Simulation summary

Calculations on the reaction SiCl2(g) + H* → SiHCl2* (insertion in a surface bond) at a surface Ge atom next to Ge on Si(001)-2x1:H (2.36 nm² cell) with r²SCAN+rVV10 yield a TS distance between the Si and Ge atoms that become bonded of 2.44 Å, a TS distance between the Si and H atoms that become bonded of 1.64 Å, a TS bond length of the Ge–H bond that is cleaved of 1.98 Å and a lower bound on the imaginary frequency of the transition state of 421 cm^-1.

With r²SCAN+rVV10, we obtain for the reaction Si3H8(g) + H* → SiH3* + Si2H6(g) (exchange with a surface group; the two bonds swap partners) at a surface Ge atom on hydrogen-passivated germanium (111) surface (1.25 nm² cell) a TS distance between the Si and Ge atoms that become bonded of 2.90 Å, a TS distance between the Si and H atoms that become bonded of 1.81 Å, a TS bond length of the Si–Si bond that is cleaved of 2.67 Å, a TS bond length of the Ge–H bond that is cleaved of 2.24 Å and a lower bound on the imaginary frequency of the transition state of 903 cm^-1.